[HSE] ordered Cd0.5Hg0.5S in R-3m, (10-10)-oriented surface, d_slab = 5.9 Å: electron affinity (EA) = 3.89 eV